{"compound": "AsBi₃P₂", "space_group": "Cm", "method": "r²SCAN+D3(BJ)-ATM", "CBM effective mass [m0]": 0.21}
{"compound": "W₂GaC", "space_group": "P6₃/mmc", "method": "r2SCAN meta-GGA", "remark": "without LO-TO splitting", "ω_max(Γ) [cm^-1]": 620}